Simulation summary

Crystal  Symmetry  System  Functional  Remark  Static dielectric constant  lab value
AlSb  F-43m  +0.75% biaxial strain in the (110) plane  GGA-PBEsol  -  13.5  unstrained AlSb (zincblende, F-43m): static permittivity 11
monoclinic Al2Ga3Sb2As3  Cm  -  r²SCAN  doubtful  13.1  -
tetragonal NaLiCuPS4  I-4  +1.6% biaxial strain in (001), no Poisson relaxation  GGA-PBEsol  -  9.8  -
rhombohedral perovskite KNbO3  -  [1-100] axis strained by +1.5%, remaining dimensions unchanged  GGA-PBEsol  -  38.9  unstrained KNbO3 (Amm2): static permittivity 1000 (component relevant to r42)